Crystal  Space group  Theory  Result
bismuth aluminum oxide BiAlO4  #109  r²SCAN  formation enthalpy -1.8 eV atom⁻¹
platinum zinc gallium silicide Pt2ZnGa2Si  #115  GGA-PBEsol  magnetization M 0.0 μ_B/atom